DFT results

Ag3BiSe4 (space group P-43m) by DFT-HSE06 => average volume per atom 28.6 A^3/atom
zincblende gallium antimonide, (001) biaxial strain, ε = -1% by r2SCAN+D4 => average volume per atom 28.2 A^3/atom